dissociation of adsorbed cyclo[CH(CH2CH3)CH2CH2CH2CH2CH2] into cyclo[C(CH2CH3)CH2CH2CH2CH2CH2]* and H* on Ru(0001)
functional: harmonic transition-state theory on RPBE//rev-vdW-DF2
remark: the reactant is unbound in this method, so this means little
log₁₀ of the forward rate constant kf (s⁻¹) at 200 °C: 0.7
log₁₀ of the forward rate constant kf (s⁻¹) at 300 °C: 2.9
log₁₀ of the forward rate constant kf (s⁻¹) at 400 °C: 4.4

Mo(CH2CHCH2)4(a) → Mo(CH2CHCH2)3(CH2CHCH)(a) + H(a) on the Mo(110) facet
functional: harmonic transition-state theory on rev-vdW-DF2
remark: this method missed its lab check on barriers; the barrier may be too low, as DFT didn't follow the whole path
log₁₀ of the forward rate constant kf (s⁻¹) at 200 °C: 7.9
log₁₀ of the forward rate constant kf (s⁻¹) at 300 °C: 8.7
log₁₀ of the forward rate constant kf (s⁻¹) at 400 °C: 9.4
300 °C reverse rate constant per site at unit coverages, log10(k/s⁻¹): -30.1
log10 of the reactive sticking coefficient at 300 °C: 0.0

the reaction MoOBr* → MoO* + Br* on Si-terminated hexagonal MoSi2(10-11)
functional: harmonic transition-state theory on rev-vdW-DF2
remark: this method missed its lab check on barriers; the surface itself rearranges
log₁₀ of the forward rate constant kf (s⁻¹) at 200 °C: 2.2
log₁₀ of the forward rate constant kf (s⁻¹) at 300 °C: 4.0
log₁₀ of the forward rate constant kf (s⁻¹) at 400 °C: 5.3
300 °C reverse rate constant per site at unit coverages, log10(k/s⁻¹): 6.8

CH3O(a) → CH3(a) + O(a) on the Rh(211) facet
functional: harmonic transition-state theory on RPBE//rev-vdW-DF2
log₁₀ of the forward rate constant kf (s⁻¹) at 200 °C: -2.2
log₁₀ of the forward rate constant kf (s⁻¹) at 300 °C: 0.5
log₁₀ of the forward rate constant kf (s⁻¹) at 400 °C: 2.4
300 °C reverse rate constant per site at unit coverages, log10(k/s⁻¹): -2.6

elementary step CCO* + * → CO* + C* on Ir(111)
functional: harmonic transition-state theory on r2SCAN+rVV10//rev-vdW-DF2
remark: the same calculation in rev-vdW-DF2 missed its lab check on barriers
log₁₀ of the forward rate constant kf (s⁻¹) at 200 °C: 8.8
log₁₀ of the forward rate constant kf (s⁻¹) at 300 °C: 9.4
log₁₀ of the forward rate constant kf (s⁻¹) at 400 °C: 9.9
300 °C reverse rate constant per site at unit coverages, log10(k/s⁻¹): 0.8